{"formula": "Si", "sg": "Fd-3m", "case": "cleavage through a sheet of Be on Si sites in the (111) plane, 1.95 Be per nm² or 1 per 4 primitive cells of the plane, neutral cell, cut between atomic planes 2.36 Å apart", "xc": "r2SCAN", "remark": "on a k-mesh that may miss the band edges", "computed band gap (at a rigid opening of 0.25 Å) [eV]": 0.00, "computed band gap (at a rigid opening of 0.45 Å) [eV]": 0.00, "computed band gap (at a rigid opening of 0.58 Å) [eV]": 0.00, "computed band gap (at a rigid opening of 0.65 Å) [eV]": 0.00, "computed band gap (at a rigid opening of 0.9 Å) [eV]": 0.00, "computed band gap (at a rigid opening of 1.4 Å) [eV]": 0.00}